DFT results

trirutile CoTa2O6(001) surface, 18.0 Å thick film
functional: r²SCAN
electron affinity: 4.94 eV

trigonal InGaAlAs3(11-20) surface [P3m1], 6.2 Å thick film
functional: r²SCAN
electron affinity: 4.69 eV

trigonal CdZnO2(11-20) surface [P3m1], 5.2 Å thick film
functional: PBEsol+D3(BJ)
electron affinity: 4.75 eV

monoclinic In3Al2As4Sb(010) surface [Cm], 6.4 Å thick film
functional: HSE06+D3(BJ)
electron affinity: 4.56 eV